DFT results

compound & space group & case & functional & remark & result \\
\hline
trigonal RuCo$_2$ & P$\bar{3}$m1 & - & GGA-PBE & - & density of electronic states g(E) within roughly 0.2 eV on either side of the Fermi level 1.494 states/eV per atom; mean Fermi velocity ⟨v$_F$⟩ 3.136 10⁵ m/s; DOS spin polarization near E$_F$ -24.79 %; largest atomic spin magnetic moment 1.546 μB \\
orthorhombic TiSi(100) surface & Cmmm & 9.0 Å film & r2SCAN+rVV10 & - & density of electronic states g(E) within roughly 0.2 eV on either side of the Fermi level 0.738 states/eV per atom \\
tetragonal CaMn$_2$Ge$_2$(100) surface & I4/mmm & 5.9 Å film & LDA & - & density of electronic states g(E) within roughly 0.2 eV on either side of the Fermi level 0.777 states/eV per atom; DOS spin polarization near E$_F$ -26.73 %; largest atomic spin magnetic moment 3.340 μB \\
ZrGe & - & (10-10) film, about 10 Å thick, with Al for the outermost Ge & GGA-PBE & doubtful & density of electronic states g(E) within roughly 0.2 eV on either side of the Fermi level 0.753 states/eV per atom \\
monoclinic B$_3$N$_2$P(010) surface & Cm & 4.0 Å film & GGA-PBE & - & density of electronic states g(E) within roughly 0.2 eV on either side of the Fermi level 0.117 states/eV per atom \\
orthorhombic TiMnGa$_2$(110) surface & Pmmm & 8.8 Å film & LDA & - & density of electronic states g(E) within roughly 0.2 eV on either side of the Fermi level 0.900 states/eV per atom; DOS spin polarization near E$_F$ -6.69 %; largest atomic spin magnetic moment 2.748 μB \\
hexagonal Ag$_2$O & P$\bar{3}$m1 & - & r²SCAN & - & density of electronic states g(E) within roughly 0.2 eV on either side of the Fermi level 0.593 states/eV per atom; mean Fermi velocity ⟨v$_F$⟩ 3.823 10⁵ m/s \\
hexagonal LiPt & P$\bar{6}$m2 & - & GGA-PBEsol & doubtful & density of electronic states g(E) within roughly 0.2 eV on either side of the Fermi level 0.310 states/eV per atom \\
Nb2Cr2CN & P4mm & (110) surface, 6.4 Å film & GGA-PBE & doubtful & density of electronic states g(E) within roughly 0.2 eV on either side of the Fermi level 0.608 states/eV per atom \\
trigonal Ni$_2$AuInBi(11$\bar{2}$0) surface & P3m1 & 6.5 Å film & LDA & - & density of electronic states g(E) within roughly 0.2 eV on either side of the Fermi level 0.593 states/eV per atom \\
orthorhombic TiTa(010) surface & Cmmm & 4.6 Å film & GGA-PBE & - & density of electronic states g(E) within roughly 0.2 eV on either side of the Fermi level 1.906 states/eV per atom \\
orthorhombic PtPdSi$_2$(010) surface & Pmc2$_1$ & 12.0 Å film & GGA-PBEsol & - & density of electronic states g(E) within roughly 0.2 eV on either side of the Fermi level 0.482 states/eV per atom \\
epsilon-Ni$_3$N & - & - & GGA-PBEsol & - & density of electronic states g(E) within roughly 0.2 eV on either side of the Fermi level 0.610 states/eV per atom \\
monoclinic Ag$_2$PdSn(010) surface & P2$_1$/m & 7.0 Å film & GGA-PBEsol & doubtful & density of electronic states g(E) within roughly 0.2 eV on either side of the Fermi level 0.489 states/eV per atom \\
trigonal AlWRu(11$\bar{2}$0) surface & P3m1 & 4.2 Å film & GGA-PBE & - & density of electronic states g(E) within roughly 0.2 eV on either side of the Fermi level 0.987 states/eV per atom \\
tetragonal WGeSi & I4mm & - & GGA-PBE & - & density of electronic states g(E) within roughly 0.2 eV on either side of the Fermi level 0.179 states/eV per atom; mean Fermi velocity ⟨v$_F$⟩ 4.717 10⁵ m/s; G$_{VRH}$ 155.6 GPa; Young's modulus (Voigt–Reuss–Hill average) 368.9 GPa; elastic stiffness constant C$_{11}$ 359.2 GPa; elastic stiffness constant C$_{12}$ 125.1 GPa \\
TaWMo & - & slab model of the (100) surface, about 8 Å thick (on the ordered crystal's own axes), with Nb for the outermost Mo & GGA-PBEsol & - & density of electronic states g(E) within roughly 0.2 eV on either side of the Fermi level 1.100 states/eV per atom \\
Y2PtZn & P4/mmm & (110) surface, 10.1 Å film & GGA-PBE & - & density of electronic states g(E) within roughly 0.2 eV on either side of the Fermi level 0.814 states/eV per atom \\
rock-salt LaAs(001) surface & Fm$\bar{3}$m & 15.3 Å film & revPBE & - & density of electronic states g(E) within roughly 0.2 eV on either side of the Fermi level 0.074 states/eV per atom \\
CrB-type TaB(001) surface & - & 7.9 Å film & r²SCAN & - & density of electronic states g(E) within roughly 0.2 eV on either side of the Fermi level 0.218 states/eV per atom \\
monoclinic Au$_3$Cd$_2$(001) surface & C2/m & 9.5 Å film & revPBE & - & density of electronic states g(E) within roughly 0.2 eV on either side of the Fermi level 0.294 states/eV per atom \\
HfZrCO & R3m & (11-20) surface, 4.9 Å film & r²SCAN & - & density of electronic states g(E) within roughly 0.2 eV on either side of the Fermi level 0.538 states/eV per atom \\
cubic MnNiAlSi(110) surface & F$\bar{4}$3m & 8.0 Å film & GGA-PBE & - & density of electronic states g(E) within roughly 0.2 eV on either side of the Fermi level 0.394 states/eV per atom; DOS spin polarization near E$_F$ 4.05 %; largest atomic spin magnetic moment 3.042 μB \\
In3P2As & I4/mmm & - & r²SCAN & - & density of electronic states g(E) within roughly 0.2 eV on either side of the Fermi level 0.491 states/eV per atom \\